Compound; Space group; Theory; Result
Ag2B; Fm-3m; HSE06; electronic density of states near the Fermi level (within about 0.4 eV) 0.334 states/eV per atom
CaN6; P2_1/m; PET-OMat-S (machine-learned potential); largest normal-mode wavenumber at the simulation cell's Brillouin-zone center 2314 1/cm